Computed values

Crystal  Case  Functional  Result
HfS3/Bi2Te2S van der Waals heterostructure  -  r2SCAN+rVV10 with HSE06 band edges  band offset CBM(top layer) − CBM(bottom layer) 0.388 eV
β-SrNH  H vacancy (V_H)  r2SCAN with HSE06 band edges  N_unpaired (q = +3) 2; N_unpaired (q = +2) 1